Calculated properties

| compound | case | method | remark | result |
|---|---|---|---|---|
| clean Ru(0001) | reaction MoO2Cl2 → MoOCl2* + O* at a full inhibitor layer of butylphosphonic acid (bound by BuPO3H2 → PC4H10O3* + ½ H2; 5.7 per nm²), 1.57 nm² cell | r²SCAN+rVV10 | not checked against measurements; a higher saddle may lie on the way; an inhibitor lifts off the surface, over an unknown barrier; includes a rearrangement of the surface; other bonds change too; the inhibitors move aside, over an unknown barrier; the reference layer relaxed to a lower form; the top may be a constrained point on the way into the layer | energy of the transition state with respect to the separated reactants 1.60 eV; change in transition-state energy on inhibition, inhibited minus uninhibited, most favourable site on each surface 4.66 eV |
| amorphous HfO2 film surface with an areal OH density of 6.7/nm² | reaction [C6H6N]* + InMe3 → Me* + [C6H6N]InMe2 (InMe3 = trimethylindium) at a full inhibitor layer of aniline (bound by aniline + OH* → C6H6N* + H2O; 4.2 per nm²), 1.19 nm² cell | r²SCAN+rVV10 | not checked against measurements; one patch of a glass that a learned potential made | energy of the transition state with respect to the separated reactants 1.06 eV; surface reaction barrier starting from the adsorbed state 1.72 eV; ΔE_r for forming the adsorbed products from the non-interacting reactants -0.23 eV; ΔE_r for non-interacting reactants going to non-interacting products 0.81 eV |
| clean W(110) | reaction MoO2(acac)2 → C10H13MoO6* + H* (by C-H scission; MoO2(acac)2 = bis(acetylacetonato)dioxomolybdenum) at a full inhibitor layer of acetylacetone (enol) (bound by Hacac → C5H7O2* + ½ H2; 2.7 per nm²), less one molecule per cell,, 1.48 nm² cell | r²SCAN+rVV10 | not checked against measurements | energy of the transition state with respect to the separated reactants -4.38 eV; surface reaction barrier starting from the adsorbed state 0.44 eV; change in transition-state energy on inhibition, inhibited minus uninhibited, most favourable site on each surface 1.93 eV; ΔE_r for forming the adsorbed products from the non-interacting reactants -5.00 eV |
| bare TiN(100) | reaction Co(CO)3(NO) → O* + C3CoNO3*, 1.16 nm² cell | optB88-vdW//r²SCAN+rVV10 | r2SCAN+rVV10 missed its lab check on barriers; its electronic state is in doubt; other bonds change too | energy of the transition state with respect to the separated reactants -1.65 eV |
| bare Cu(100) | reaction [C4H9S]* + Ru(EtCp)2 → EtCp* + [C4H9S]Ru(EtCp) (Ru(EtCp)2 = bis(ethylcyclopentadienyl)ruthenium) at a full inhibitor layer of butanethiol (bound by BuSH → C4H9S* + ½ H2; 5.9 per nm²), less one molecule per cell,, 1.01 nm² cell | r²SCAN+rVV10 | not checked against measurements; a higher saddle may lie on the way; an inhibitor lifts off the surface, over an unknown barrier; from a constrained structure, not a true saddle; includes a rearrangement of the surface; the reference layer relaxed to a lower form; the top may be a constrained point on the way into the layer | energy of the transition state with respect to the separated reactants 2.81 eV |
| amorphous SiO2 film surface with an areal OH density of 4.1/nm² | reaction O-H* + CoCp(CO)2 → O-Co(CO)2* + CpH (CoCp(CO)2 = dicarbonyl(cyclopentadienyl)cobalt) at a full inhibitor layer of (dimethylamino)trimethylsilane (bound by SiMe3(NMe2) + H* → SiC3H9* + C2H7N; 2.8 per nm²), less one molecule per cell,, 1.45 nm² cell | HSE06-D3(BJ)//r²SCAN+rVV10 | not checked against measurements; one patch of a glass that a learned potential made; the slab has a lower form | energy of the transition state with respect to the separated reactants 1.81 eV; surface reaction barrier starting from the adsorbed state 2.49 eV; change in transition-state energy on inhibition, inhibited minus uninhibited, most favourable site on each surface 0.77 eV; ΔE_r for forming the adsorbed products from the non-interacting reactants 0.98 eV; ΔE_r for non-interacting reactants going to non-interacting products 1.69 eV |